Simulation summary

1. Cs3TeO3F3 (R3), S substituting for O, 1 in 9: DD-PBE0 calculated widest gap near the Fermi level 5.699 eV, calculated gap between filled and empty levels 5.699 eV
2. As5 La6 P1 (C2/m): HSE (remark: doubtful: the gap is so narrow that the bands may be crossed or inverted) calculated band gap 0.04 eV